Calculated properties

We ran LC-ωPBE-D3(BJ)/SMD//B3LYP-D4 with no outer waters on the reaction [VO(OH)3] + C4H6O6 ⇌ [VO(C4H4O6)(OH)(H2O)2] in aqueous solution (ligand, in any protonation state: L-tartrate) (remark: not checked against measurements, and ωB97M-V/SMD's mean absolute error on binding constants is 9.3 log units) and found that its decadic logarithm of Keq at 25 °C is -2.8.
When the aqueous equilibrium [WO4]²⁻ + C2H6O2 ⇌ [WO3(C2H4O2)(H2O)]²⁻ (ligand, in any protonation state: ethylene glycol) is calculated with PBE0-D3(BJ)/SMD//B3LYP-D4 with 12 explicit outer waters (remark: not checked against measurements, and ωB97M-V/SMD's mean absolute error on binding constants is 2.5 log units), the decadic logarithm of Keq at 25 °C is -3.9.
When the ligand exchange [Sn(C2H4NO2)(OH)3(H2O)] + C2H5NO2 → [Sn(C2H4NO2)2(OH)2] + 2 H2O in water (ligand, in any protonation state: glycinate) is calculated with r2SCAN-D4/SMD//B3LYP-D4 with 12 explicit outer waters (remark: not checked against measurements, and ωB97M-V/SMD's mean absolute error on binding constants is 2.5 log units), the decadic logarithm of Keq at 25 °C is -1.8.
We ran ωB97M-V/C-PCM//B3LYP-D4 with no outer waters on the reaction [Sb(OH)6]⁻(aq) + C6H6O2(aq) ⇌ [Sb(C6H4O2)(OH)4]⁻(aq) + 2 H2O (ligand, in any protonation state: catecholate) (remark: not checked against measurements, and ωB97M-V/SMD's mean absolute error on binding constants is 9.3 log units) and found that its decadic logarithm of Keq at 25 °C is 7.8.
We ran r2SCAN-D4/SMD//B3LYP-D4 with 12 explicit outer waters on the reaction of [TiO(H2O)5]²⁺ with C7H6O3 in water to give [Ti(C7H5O3)(OH)(H2O)3]²⁺ and 2 H2O (ligand, in any protonation state: salicylate) (remark: not checked against measurements, and ωB97M-V/SMD's mean absolute error on binding constants is 2.5 log units) and found that its decadic logarithm of Keq at 25 °C is 6.1.
When the 1:1 reaction of aqueous [WO4]²⁻ with dissolved C6H6O yielding [WO3(C6H5O)(OH)]²⁻ (ligand, in any protonation state: phenolate) is calculated with PBE0-D3(BJ)/SMD//B3LYP-D4 with 12 explicit outer waters (remark: not checked against measurements, and ωB97M-V/SMD's mean absolute error on binding constants is 2.5 log units), the decadic logarithm of Keq at 25 °C is -5.7.
When the aqueous equilibrium [As(H2PO4)(OH)2] + H3PO4 ⇌ [As(H2PO4)2(OH)] + H2O (ligand, in any protonation state: phosphate) is calculated with DLPNO-CCSD(T)/CBS//B3LYP-D4 plus ωB97M-V/SMD solvation with no outer waters (remark: not checked against measurements, and ωB97M-V/SMD's mean absolute error on binding constants is 9.3 log units), the decadic logarithm of Keq at 25 °C is -0.1.
We ran r2SCAN-D4/SMD//B3LYP-D4 with 12 explicit outer waters on the aqueous complexation reaction [WO2(C2HO4)(C2O4)(OH)]²⁻ + C2H2O4 = [WO(C2O4)3]²⁻ + 2 H2O (ligand, in any protonation state: oxalate) (remark: not checked against measurements, and ωB97M-V/SMD's mean absolute error on binding constants is 2.5 log units) and found that its decadic logarithm of Keq at 25 °C is -4.4.
When [WO2(C2O4)(OH)2]²⁻(aq) + C2H2O4(aq) ⇌ [WO2(C2HO4)(C2O4)(OH)]²⁻(aq) + H2O (ligand, in any protonation state: oxalate) is calculated with r2SCAN-D4/SMD//B3LYP-D4 with no outer waters (remark: not checked against measurements, and ωB97M-V/SMD's mean absolute error on binding constants is 9.3 log units), the decadic logarithm of Keq at 25 °C is 6.3.
When the ligand-exchange equilibrium [Pt(OH)4(H2O)2] + C2H4O2 ⇌ [Pt(C2H3O2)(OH)3(H2O)2] + H2O in water (ligand, in any protonation state: acetate) is calculated with ωB97M-V/SMD//B3LYP-D4 with 12 explicit outer waters plus a DLPNO-CCSD(T) correction found without them (remark: not checked against measurements, and ωB97M-V/SMD's mean absolute error on binding constants is 2.5 log units), the decadic logarithm of Keq at 25 °C is 5.1.
When [TiO(OH)4]²⁻(aq) + C6H6O3(aq) ⇌ [TiO(C6H5O3)(OH)3]²⁻(aq) + H2O (ligand, in any protonation state: maltolate) is calculated with LC-ωPBE-D3(BJ)/SMD//B3LYP-D4 with no outer waters (remark: not checked against measurements, and ωB97M-V/SMD's mean absolute error on binding constants is 9.3 log units), the decadic logarithm of Keq at 25 °C is 4.9.
When [Ge(OH)6]²⁻(aq) + C6H6O3(aq) ⇌ [Ge(C6H5O3)(OH)5]²⁻(aq) + H2O (ligand, in any protonation state: maltolate) is calculated with PBE0-D3(BJ)/SMD//B3LYP-D4 with no outer waters (remark: not checked against measurements, and ωB97M-V/SMD's mean absolute error on binding constants is 9.3 log units), the decadic logarithm of Keq at 25 °C is 1.7.
When the aqueous equilibrium [B(C2H3O2)(OH)2] + C2H4O2 ⇌ [B(C2H3O2)2(OH)(H2O)] (ligand, in any protonation state: acetate) is calculated with ωB97M-V/SMD//B3LYP-D4 with 12 explicit outer waters plus a DLPNO-CCSD(T) correction found without them (remark: not checked against measurements, and ωB97M-V/SMD's mean absolute error on binding constants is 2.5 log units), the decadic logarithm of Keq at 25 °C is 0.0.
When the aqueous equilibrium [Hf(C3H2O4)(OH)4]²⁻ + C3H4O4 ⇌ [Hf(C3H2O4)2(OH)2]²⁻ + 2 H2O (ligand, in any protonation state: malonate) is calculated with PBE0-D3(BJ)/SMD//B3LYP-D4 with no outer waters (remark: not checked against measurements, and ωB97M-V/SMD's mean absolute error on binding constants is 9.3 log units), the decadic logarithm of Keq at 25 °C is 15.9.
We ran PBE0-D3(BJ)/SMD//B3LYP-D4 with 12 explicit outer waters on the aqueous equilibrium [Ti(H3SiO4)(OH)5]²⁻ + H4SiO4 ⇌ [TiO(H3SiO4)2(OH)2]²⁻ + 2 H2O (ligand, in any protonation state: silicate) (remark: not checked against measurements, and ωB97M-V/SMD's mean absolute error on binding constants is 2.5 log units) and found that its decadic logarithm of Keq at 25 °C is 1.8.
When the aqueous equilibrium [VO(C2H5NO2)(OH)2(H2O)2]⁺ + C2H5NO2 ⇌ [VO2(C2H5NO2)2(H2O)]⁺ + 2 H2O (ligand, in any protonation state: glycinate) is calculated with r2SCAN-D4/SMD//B3LYP-D4 with no outer waters (remark: not checked against measurements, and ωB97M-V/SMD's mean absolute error on binding constants is 9.3 log units), the decadic logarithm of Keq at 25 °C is 4.0.
We ran DLPNO-CCSD(T)/CBS//B3LYP-D4 plus ωB97M-V/SMD solvation with no outer waters on the aqueous complexation reaction [Hf(OH)6]²⁻ + C3H6O3 = [Hf(C3H4O3)(OH)4]²⁻ + 2 H2O (ligand, in any protonation state: L-lactate) (remark: not checked against measurements, and ωB97M-V/SMD's mean absolute error on binding constants is 9.3 log units) and found that its decadic logarithm of Keq at 25 °C is 14.9.
When the ligand-exchange equilibrium [NbO(C6H5O2)(OH)2(H2O)] + C6H6O2 ⇌ [Nb(C6H4O2)(C6H5O2)(OH)2(H2O)] + H2O in water (ligand, in any protonation state: catecholate) is calculated with LC-ωPBE-D3(BJ)/SMD//B3LYP-D4 with no outer waters (remark: not checked against measurements, and ωB97M-V/SMD's mean absolute error on binding constants is 9.3 log units), the decadic logarithm of Keq at 25 °C is 0.8.
We ran LC-ωPBE-D3(BJ)/SMD//B3LYP-D4 with no outer waters on [TiO(H2O)5]²⁺ + C9H7NO ⇌ [TiO(C9H7NO)(H2O)4]²⁺ + H2O in water (ligand, in any protonation state: 8-hydroxyquinolinate) (remark: not checked against measurements, and ωB97M-V/SMD's mean absolute error on binding constants is 9.3 log units) and found that its decadic logarithm of Keq at 25 °C is 4.1.
When the aqueous equilibrium [WO3(H3SiO4)]⁻ + H4SiO4 + H2O ⇌ [WO2(H3SiO4)2(OH)(H2O)]⁻ (ligand, in any protonation state: silicate) is calculated with PBE0-D3(BJ)/SMD//B3LYP-D4 with 12 explicit outer waters (remark: not checked against measurements, and ωB97M-V/SMD's mean absolute error on binding constants is 2.5 log units), the decadic logarithm of Keq at 25 °C is -5.2.
We ran ωB97M-V/SMD//B3LYP-D4 with 12 explicit outer waters plus a DLPNO-CCSD(T) correction found without them on the 1:1 reaction of aqueous [MoO4]²⁻ with dissolved C7H6O3 yielding [MoO3(C7H4O3)(H2O)]²⁻ (ligand, in any protonation state: salicylate) (remark: not checked against measurements, and ωB97M-V/SMD's mean absolute error on binding constants is 2.5 log units) and found that its decadic logarithm of Keq at 25 °C is 5.5.
When the aqueous equilibrium [WO4]²⁻ + C7H6O3 ⇌ [WO2(C7H4O3)(OH)2]²⁻ (ligand, in any protonation state: salicylate) is calculated with LC-ωPBE-D3(BJ)/SMD//B3LYP-D4 with no outer waters (remark: not checked against measurements, and ωB97M-V/SMD's mean absolute error on binding constants is 9.3 log units), the decadic logarithm of Keq at 25 °C is 4.6.
When the ligand-exchange equilibrium [Pt(OH)4(H2O)2] + CH3N5 ⇌ [Pt(CH3N5)(OH)4(H2O)] + H2O in water (ligand, in any protonation state: 5-aminotetrazolate) is calculated with r2SCAN-D4/SMD//B3LYP-D4 with 12 explicit outer waters (remark: not checked against measurements, and ωB97M-V/SMD's mean absolute error on binding constants is 2.5 log units), the decadic logarithm of Keq at 25 °C is 6.4.
When the ligand-exchange equilibrium [Zr(OH)4(H2O)2] + C3H7NO2 ⇌ [Zr(C3H7NO2)(OH)4(H2O)] + H2O in water (ligand, in any protonation state: β-alaninate) is calculated with ωB97M-V/C-PCM//B3LYP-D4 with no outer waters (remark: not checked against measurements, and ωB97M-V/SMD's mean absolute error on binding constants is 9.3 log units), the decadic logarithm of Keq at 25 °C is 5.1.
We ran DLPNO-CCSD(T)/CBS//B3LYP-D4 plus ωB97M-V/SMD solvation with no outer waters on the ligand exchange [Zr(OH)4(H2O)2] + C5H9NO2 → [Zr(C5H8NO2)(OH)3(H2O)] + 2 H2O in water (ligand, in any protonation state: L-prolinate) (remark: not checked against measurements, and ωB97M-V/SMD's mean absolute error on binding constants is 9.3 log units) and found that its decadic logarithm of Keq at 25 °C is 5.4.
When [TaO(C2H4NO2)(OH)3]⁻ + C2H5NO2 = [TaO(C2H4NO2)2(OH)2]⁻ + H2O (aqueous) (ligand, in any protonation state: glycinate) is calculated with DLPNO-CCSD(T)/CBS//B3LYP-D4 plus ωB97M-V/SMD solvation with no outer waters (remark: not checked against measurements, and ωB97M-V/SMD's mean absolute error on binding constants is 9.3 log units), the decadic logarithm of Keq at 25 °C is -0.2.
When [TiO(OH)4]²⁻(aq) + C6H6O(aq) ⇌ [TiO(C6H5O)(OH)3]²⁻(aq) + H2O (ligand, in any protonation state: phenolate) is calculated with LC-ωPBE-D3(BJ)/SMD//B3LYP-D4 with no outer waters (remark: not checked against measurements, and ωB97M-V/SMD's mean absolute error on binding constants is 9.3 log units), the decadic logarithm of Keq at 25 °C is 2.9.
When [Hf(OH)6]²⁻(aq) + C2H6O2(aq) ⇌ [Hf(C2H5O2)(OH)5]²⁻(aq) + H2O (ligand, in any protonation state: ethylene glycol) is calculated with PBE0-D3(BJ)/SMD//B3LYP-D4 with 12 explicit outer waters (remark: not checked against measurements, and ωB97M-V/SMD's mean absolute error on binding constants is 2.5 log units; a structure keeps a stray imaginary mode), the decadic logarithm of Keq at 25 °C is 1.6.
We ran ωB97M-V/SMD//B3LYP-D4 with no outer waters on [TaOF2(OH)2(H2O)]⁻ + HF = [TaOF3(OH)(H2O)]⁻ + H2O (aqueous) (remark: not checked against measurements, and ωB97M-V/SMD's mean absolute error on binding constants is 9.3 log units) and found that its decadic logarithm of Keq at 25 °C is 9.8 and its standard Gibbs energy of reaction (ΔrG°) at 25 °C is -55.9 kJ/mol.
We ran ωB97M-V/SMD//B3LYP-D4 with no outer waters on the reaction of [Zr(OH)2(H2O)6]²⁺ with C6H5NO2 in water to give [Zr(C6H4NO2)(OH)(H2O)5]²⁺ and 2 H2O (ligand, in any protonation state: picolinate) (remark: not checked against measurements, and ωB97M-V/SMD's mean absolute error on binding constants is 9.3 log units) and found that its decadic logarithm of Keq at 25 °C is 5.8 and its standard Gibbs energy of reaction (ΔrG°) at 25 °C is -33.3 kJ/mol.
When the binding of NO3⁻ to [Pt(OH)4(H2O)2] in water with uptake of one H⁺ to form [Pt(NO3)(OH)3(H2O)2] and H2O (ligand, in any protonation state: nitrate) is calculated with DLPNO-CCSD(T)/CBS//B3LYP-D4 plus ωB97M-V/SMD solvation with no outer waters and a literature proton hydration energy (remark: not checked against measurements, and ωB97M-V/SMD's mean absolute error on binding constants is 9.3 log units), the decadic logarithm of Keq at 25 °C is 5.7.
We ran ωB97M-V/C-PCM//B3LYP-D4 with no outer waters on the ligand-exchange equilibrium [WO2(OH)2(H2O)2] + C2H4O2 ⇌ [WO2(C2H3O2)(OH)(H2O)2] + H2O in water (ligand, in any protonation state: acetate) (remark: not checked against measurements, and ωB97M-V/SMD's mean absolute error on binding constants is 9.3 log units) and found that its decadic logarithm of Keq at 25 °C is -0.6.